Computed values

We ran hybrid DFT (HSE06) on Li2SrCaMg2Si2N6 [C2, No. 5] and found that its formation energy per atom is -1.1 eV atom⁻¹.
We ran r2SCAN+SOC on HfTaSi2C4 [P3m1, No. 156] (remark: doubtful: it includes the strain energy of another functional's geometry) and found that its formation energy per atom is -0.1 eV atom⁻¹.
We ran SOGGA on Ta2AgAl3 [P63/mmc, No. 194] (remark: doubtful: it includes the strain energy of another functional's geometry) and found that its formation energy per atom is -0.2 eV atom⁻¹.
When AlGa7P4As4 [P-1, No. 2] is calculated with PET-OMat-S (machine-learned potential), the formation energy per atom is 0.0 eV atom⁻¹.
When ZrTiGe [I4/mmm, No. 139] is calculated with DFT (PBEsol), the formation energy per atom is -0.8 eV atom⁻¹.
We ran vdW-DF3-opt2 on Zn4CdIn3Ga4 [I4mm] and found that its formation energy per atom is 0.1 eV atom⁻¹.
When In5SnSb2AsTe [P1, No. 1] is calculated with BEEF-vdW (remark: doubtful: it includes the strain energy of another functional's geometry), the formation energy per atom is -0.1 eV atom⁻¹.
When IrCuO3 [C2/m, No. 12] is calculated with DFT-LDA (remark: doubtful: it includes the strain energy of another functional's geometry), the formation energy per atom is -0.9 eV atom⁻¹.
When V2WSi3Ge3 [C2, No. 5] is calculated with DFT (PBEsol), the formation energy per atom is -0.3 eV atom⁻¹.
When HgGaSbTe [R3m, No. 160] is calculated with DFT (r2SCAN), the formation energy per atom is -0.2 eV atom⁻¹.
When SrCaAuAsO6 [Cm] is calculated with LAK (remark: doubtful: it includes the strain energy of another functional's geometry), the formation energy per atom is -2.0 eV atom⁻¹.
We ran SevenNet-0 (machine-learned potential) on CoRu5Ni2Cu6 [Amm2, No. 38] and found that its formation energy per atom is 0.2 eV atom⁻¹.